Computed values

r2SCAN+rVV10 predicts that NaCl-type praseodymium monobismuthide (remark: metallic, and in good metals electrons carry most of the heat) has a Pugh ratio (K/G) of 1.68, a longitudinal sound velocity of 3.46 km s⁻¹, a speed of sound (transverse waves) of 1.99 km s⁻¹, an average elastic wave velocity v_m of 2.21 km s⁻¹, a Debye temperature T_D of 202 K and a minimum lattice thermal conductivity of 0.39 W/(m K). r2SCAN+U gives Ba3NiRu2O9 [P63/mmc] a Pugh ratio (K/G) of 2.05, a longitudinal sound velocity of 5.49 km s⁻¹, a speed of sound (transverse waves) of 2.99 km s⁻¹, an average elastic wave velocity v_m of 3.33 km s⁻¹, a Debye temperature T_D of 416 K and a minimum lattice thermal conductivity of 1.1 W/(m K). r2SCAN+rVV10 gives KNbOCl4 [C2] a Pugh ratio (K/G) of 1.37, a longitudinal sound velocity of 3.67 km s⁻¹, a speed of sound (transverse waves) of 2.23 km s⁻¹, an average elastic wave velocity v_m of 2.47 km s⁻¹, a Debye temperature T_D of 256 K and a minimum lattice thermal conductivity of 0.55 W/(m K). r2SCAN+rVV10 predicts that CaLa2ScTe4 [P2/m] (remark: metallic, and in good metals electrons carry most of the heat) has a Pugh ratio (K/G) of 2.05, a longitudinal sound velocity of 3.99 km s⁻¹, a speed of sound (transverse waves) of 2.17 km s⁻¹, an average elastic wave velocity v_m of 2.42 km s⁻¹, a Debye temperature T_D of 230 K and a minimum lattice thermal conductivity of 0.47 W/(m K). r²SCAN predicts that Hf4AuC2N [R-3m] (remark: metallic, and in good metals electrons carry most of the heat) has a Pugh ratio (K/G) of 1.59, a longitudinal sound velocity of 5.26 km s⁻¹, a speed of sound (transverse waves) of 3.07 km s⁻¹, an average elastic wave velocity v_m of 3.41 km s⁻¹, a Debye temperature T_D of 419 K and a minimum lattice thermal conductivity of 1.1 W/(m K). r²SCAN predicts that WCr3 [Fm-3m] (remark: metallic, and in good metals electrons carry most of the heat) has a Pugh ratio (K/G) of 1.32, a longitudinal sound velocity of 5.75 km s⁻¹, a speed of sound (transverse waves) of 3.53 km s⁻¹, an average elastic wave velocity v_m of 3.89 km s⁻¹, a Debye temperature T_D of 488 K and a minimum lattice thermal conductivity of 1.3 W/(m K). r²SCAN gives Hf7S12 [P-1] (remark: metallic, and in good metals electrons carry most of the heat) a Pugh ratio (K/G) of 1.51, a longitudinal sound velocity of 4.19 km s⁻¹, a speed of sound (transverse waves) of 2.48 km s⁻¹, an average elastic wave velocity v_m of 2.75 km s⁻¹, a Debye temperature T_D of 295 K and a minimum lattice thermal conductivity of 0.66 W/(m K). r2SCAN+U predicts that Y2NiCoO6 [P21/c] has a Pugh ratio (K/G) of 2.39, a longitudinal sound velocity of 7.00 km s⁻¹, a speed of sound (transverse waves) of 3.63 km s⁻¹, an average elastic wave velocity v_m of 4.06 km s⁻¹, a Debye temperature T_D of 550 K and a minimum lattice thermal conductivity of 1.6 W/(m K).